Computed values

tetragonal NiO2Rb2 (110) surface in I4/mmm by r2SCAN meta-GGA => ionization potential (IP) 4.24 eV
rhombohedral AlSSi (0001) surface in R-3m by r²SCAN+rVV10 => ionization potential (IP) 4.80 eV